At the MACE-MPA-0 (machine-learned potential) level, Mn₂IrO₄ in P2/m shows a relative energy E_rel (reference: Cmmm ordering) of 157.3 meV/atom. According to HISS, Y₄BSeS₂ in P2/m (remark: doubtful: it includes the strain energy of another functional's geometry) has a relative energy E_rel (reference: Cmmm ordering) of 46.64 meV/atom. At the DFT (PBEsol) level, Pb₄SSeTe₂ in Imma (Imma configuration, 62% heteroatomic pairs) shows a relative energy E_rel (reference: Cmmm ordering) of -10.78 meV/atom. According to PET-OMat-S (machine-learned potential), BaCa₃S₄ in Cmmm (P1̄-ordered) has a relative energy E_rel (reference: Cmmm ordering) of 0.031 meV/atom. At the sX-LDA level, Zn₂PtO₄ in Imma (Imma configuration, 46% heteroatomic pairs) (remark: doubtful: it includes the strain energy of another functional's geometry) shows a relative energy E_rel (reference: Cmmm ordering) of 247.3 meV/atom. According to hybrid DFT (HSE06), YTaBi₂O₈ in Imm2 (remark: doubtful: it includes the strain energy of another functional's geometry) has a relative energy E_rel (reference: Cmmm ordering) of -41.49 meV/atom. According to RPA@r²SCAN, Zr4C2NO in P2/m has a relative energy E_rel (reference: Cmmm ordering) of -14.33 meV/atom. At the DFT (r2SCAN) level, CaSnBi₂O₈ in Imm2 shows a relative energy E_rel (reference: Cmmm ordering) of 43.06 meV/atom. According to hybrid DFT (HSE06), MgCd₃O₄ in Cmmm (P2/m-ordered) has a relative energy E_rel (reference: Cmmm ordering) of 0.000 meV/atom. At the GFN1-xTB (tight binding) level, Zr3TiSe8 in Immm shows a relative energy E_rel (reference: Cmmm ordering) of -1.208 meV/atom. According to r²SCAN+D3(BJ), gallium tantalate in Imm2 (remark: doubtful: it includes the strain energy of another functional's geometry) has a relative energy E_rel (reference: Cmmm ordering) of 33.37 meV/atom. According to DFT-LDA, Ba₃CaTe₂Se₂ in Ima2 (remark: doubtful: it includes the strain energy of another functional's geometry) has a relative energy E_rel (reference: Cmmm ordering) of -40.18 meV/atom. According to DFT-LDA, Ca₂SiTe₄ in Imma (Imma configuration, 46% heteroatomic pairs) (remark: doubtful: it includes the strain energy of another functional's geometry) has a relative energy E_rel (reference: Cmmm ordering) of 120.0 meV/atom. At the PET-OMat-S (machine-learned potential) level, MnFeCo6 in Pmmm shows a relative energy E_rel (reference: Cmmm ordering) of 0.036 meV/atom. According to r²SCAN+SOC, HfTi₂Zn₂Al₂ in Cm (Cm configuration, 70% heteroatomic pairs) (remark: doubtful: it includes the strain energy of another functional's geometry) has a relative energy E_rel (reference: Cmmm ordering) of -0.686 meV/atom. At the r²SCAN+rVV10 level, Ca₂CoCuO₄ in Immm (Immm configuration, 100% heteroatomic pairs) (remark: doubtful: it includes the strain energy of another functional's geometry) shows a relative energy E_rel (reference: Cmmm ordering) of 41.71 meV/atom. According to MACE-MPA-0 (machine-learned potential), Hf₂TiCrN₄ in Imma (Imma configuration, 46% heteroatomic pairs) has a relative energy E_rel (reference: Cmmm ordering) of 2.967 meV/atom. According to DFT (r2SCAN), Li₂MgI₄ in P2/m has a relative energy E_rel (reference: Cmmm ordering) of 54.29 meV/atom. According to BEEF-vdW, Sc₄CSeS₂ in Imma (Imma configuration, 62% heteroatomic pairs) (remark: doubtful: it includes the strain energy of another functional's geometry) has a relative energy E_rel (reference: Cmmm ordering) of 71.13 meV/atom. According to DFT (r2SCAN), CsRbF4 in C2/m has a relative energy E_rel (reference: Cmmm ordering) of -29.31 meV/atom. At the OFR2 level, HfTiPd₄ in Pmma (remark: doubtful: it includes the strain energy of another functional's geometry) shows a relative energy E_rel (reference: Cmmm ordering) of -3.841 meV/atom.